Simulation summary

Crystal  Space group  Functional  Calculated electronic band gap [eV]
Ca4Hf3Te12Zr  P-1, no. 2  GGA-PBEsol  0.2
GeO4Ti  P21/c, no. 14  GGA-PBEsol  1.5